Simulation summary

An O atom (neighbours Ga at 1.87 Å (which has 4 O), Ga at 1.92 Å (4 O), In at 2.11 Å (5 O); 2.56 Å from the defect) at an O vacancy (charge +2; the missing O was bonded to 2 In and 2 Ga; nearest metals Ga at 2.2 Å, In at 2.3 Å, Ga at 2.3 Å, In at 2.7 Å and Zn at 3.0 Å) in InGaZnO$_4$ (amorphous) was studied in r2SCAN with a full core hole (remark: such values missed their lab check; a learned potential made the glass; includes a lasting rearrangement of the glass), where its O K-edge XANES onset shift (same atom, with defect minus without) equals -0.26 eV and its O K-edge absorption centroid shift relative to the same atom without the defect equals -0.05 eV.